According to DFT (r2SCAN), Pd2TeS in P-4m2, #115 has a ρ of 6.71 g/cc, an energy relative to the most stable decomposition products of 99 meV/atom and a DOS at the Fermi level of 0.15 per eV per atom.

At the DFT (r2SCAN) level, CuGeAsSe in R3m shows a ρ of 5.52 g/cc, an energy relative to the most stable decomposition products of -4 meV/atom and a DOS at the Fermi level of 0.12 per eV per atom.